First-principles data

The band of the antisymmetric Mo-O stretch of O bonded to Cu and Mo (one mode per cell) at the reacting site after the step MoO2Cl2 → MoO2Cl* + Cl* on bare Cu(111) (0.9 nm² cell) was studied in r²SCAN+rVV10 (remark: the product may have lower forms), where its mean length of the stretching bonds equals 1.735 Å and its Cartesian force constant between the bond's two atoms (along the bond) equals 35.9 eV/Å². An O atom (bonded to 2 In and 2 Zn at 1.95 to 2.19 Å) in amorphous InZnO_x (In/Zn = 1/2) (quenched structure 4, no defects) was studied in LAK on r²SCAN geometries (remark: such values missed their lab check; a learned potential made the glass), where its quadrupole coupling C_Q of ¹⁷O equals 4.54 MHz. Ga_Si-Zn_Si in diamond cubic silicon in Fd-3m, no. 227 (μ_tot(q = 0) = 1 μB, μ_tot(q = -1) = 0 μB) was studied in HISS (remark: such values missed their lab check), where its relaxation energy (charge 0, from the geometry of charge -1) equals 0.11 eV, its Huang Rhys factor (charge 0, from the geometry of charge -1) equals 4.6, its effective phonon energy (charge 0, along the 0/-1 configuration coordinate) equals 24 meV, its relaxation energy (charge -1, from the geometry of charge 0) equals 0.17 eV, its Huang Rhys factor (charge -1, from the geometry of charge 0) equals 5.6 and its effective phonon energy (charge -1, along the 0/-1 configuration coordinate) equals 30 meV. the gas-phase silylation reaction PtCl2(CO)2 + Si2Cl6 → Pt(SiCl3)Cl(CO)2 + SiCl4 was studied in CCSD(T)//ωB97X-D3(BJ) (remark: not checked against measurements), where its reaction enthalpy at 298 K equals -126.1 kJ/mol. Within HSE06 ΔSCF on HSE06+D3(BJ) geometries, an S atom (bonded to 3 Mo at 2.36 to 2.37 Å; 3.2 Å from the defect's centre; 1.5 Å into the monolayer MoS2 from the other interface) at an S vacancy (charge -1; spin moment 1 μB; 1.6 Å into the monolayer MoS2 from the interface) in a stack of a-Al2O3 on monolayer MoS2 (remark: atoms' shifts narrowly missed their lab check; one small model of the interface; the mean of any spin-split line) is found to have a core-level S 2p binding-energy shift (relative to the same atom without the defect) of -0.57 eV. Within r²SCAN with semicore states, an O atom (bonded to 4 Zn at 1.95 to 2.08 Å) in amorphous InZnO_x (In/Zn = 1/5) (quenched structure 3, no defects) (remark: such values missed their lab check; a learned potential made the glass) is found to have a quadrupole coupling C_Q of ¹⁷O of 2.55 MHz. Within r2SCAN meta-GGA, Al-for-Ru substitution at the Σ5 (210)[001] symmetric tilt grain boundary in RuAl of CsCl type (in place of an ruthenium atom 1.6 Å from the boundary plane, one antisite atom per 1.19 nm²) (remark: not checked against measurements) is found to have a segregation energy from a substitutional site in bulk RuAl (negative if bound) of 0.34 eV. Within r²SCAN+rVV10, an In atom (in a molecule with no bond to the surface; bonded to 3 C) of intact adsorbed InMe3 on Ru(0001), with a full layer of H in fcc hollows (coverage 0.99 per nm²) is found to have a bond length In-C of 2.18 Å and a height above the adsorbate-free surface's top heavy atom of 3.4 Å. A C atom (in C9H24HfN3; bonded to 3 H and N; one of 3 alike) of the adsorbed product of the step O-H* + Hf(NEtMe)4 → O-Hf(NEtMe)3* + HNEtMe on hydroxylated monoclinic HfO2(001) surface (7.6 bridging OH/nm²) (surface coverage 0.95 nm⁻²) was studied in PBEsol ΔSCF on r²SCAN+rVV10 geometries (remark: not checked against measurements; the product may have lower forms), where its core-level C 1s binding-energy shift (relative to C bonded to 3 H and N in gaseous Hf(NEtMe)4, a mean over 4 such atoms) equals -0.73 eV. Within r²SCAN on HSE06 geometries, C_O-Sc_Hf in ordered Hf0.5Zr0.5O2 in Pc, no. 7 (polar orthorhombic phase, Hf and Zr in alternate (001) planes, charge +2, spin 1/2, on the O site with 1 Hf and 2 Zr at a mean 2.11 Å, about C1 symmetry, nucleus: O with 2 Zr at 2.12 to 2.26 Å, 1 Sc at 2.15 Å and 1 Hf at 2.20 Å, 2.68 Å from the atom with the most spin) is found to have a quadrupole coupling eQVzz/h of ¹⁷O of -1.35 MHz and a net spin on the atom (in its Voronoi cell) of 0.017 electrons. An ordered monolayer of the thiol C11H25NS (R-SH → RS* + H*, R = 11-aminoundecyl, H* on a surface anion) on bare GaN(10-10) (2.43 molecules per nm², 2 per cell) was studied in optB88-vdW on rev-vdW-DF2 geometries (remark: not checked against measurements), where its reaction energy per molecule (from the uncoated surface and the gas, negative if favourable) equals -4.02 eV. An added C atom (bonded to 1 Ta at 1.82 Å and 2 Al at 1.94 to 2.10 Å; 2.1 Å into the amorphous Al2O3 from the electrode's outer plane) at C on O's site (2.1 Å into the amorphous Al2O3 from the electrode's outer plane) in a stack of amorphous Al2O3 layer between (001)-oriented TaN electrodes with an additional 4.8 oxygen atoms per square nanometre was studied in PBEsol ΔSCF on r²SCAN geometries (remark: atoms' shifts narrowly missed their lab check; one small model of the interface; the stack has a lower, rebuilt form; the oxide's binding energies are probably too high), where its core-level C 1s binding energy (from the Fermi level, calibrated to one measured line) equals 281.22 eV. the reaction Al(CH3CH(CH2)CH3)2(acac)* → Al(CH3CH(CH2)CH3)2* + acac* on Al-terminated NiAl(100) (acac: acetylacetonate) was studied in optB88-vdW//rev-vdW-DF2 (remark: the same calculation in rev-vdW-DF2 missed its lab check; only an estimate, as no saddle converged), where its activation barrier from the adsorbed reactant equals 1.05 eV and its energy of the transition state relative to the gas-phase reactant equals -2.57 eV. Within HSE06-D3(BJ)//r²SCAN+rVV10, a neutral Bi atom on Sb's site in clean (110)-oriented GaSb surface (lateral cell area of 1.58 nm²) (remark: r2SCAN+rVV10 missed its lab check) is found to have a segregation energy from the sixth atomic layer to the top atomic layer (negative if favourable) of -0.30 eV, a segregation energy from the sixth atomic layer to the second atomic layer (negative if favourable) of -0.02 eV, a segregation energy from the sixth atomic layer to the third atomic layer (negative if favourable) of -0.03 eV and a segregation energy from the sixth atomic layer to the fourth atomic layer (negative if favourable) of -0.01 eV. An O atom (bonded to 1 N at 1.54 Å and 2 Al at 1.77 to 1.84 Å; bonded to the added N; 5.1 Å into the amorphous Al2O3 from the interface) at an O vacancy with added N (charge +1; 5.3 Å into the amorphous Al2O3 from the interface) in a stack of a-Al2O3/a-InGaZn4O7 stack was studied in r²SCAN ΔSCF on HSE06 geometries (remark: atoms' shifts narrowly missed their lab check; one small model of the interface), where its core-level O 1s binding-energy shift (relative to the same atom without the defect) equals 2.23 eV. Within r²SCAN+rVV10//rev-vdW-DF2, the reaction Ta(CH3O)2(NH2)* → Ta(CH3O)(NH2)* + CH3O* on N-terminated ε-TaN(10-11) (remark: this method puts whole depositions too far uphill) is found to have a reaction energy (each species adsorbed separately) of -0.37 eV.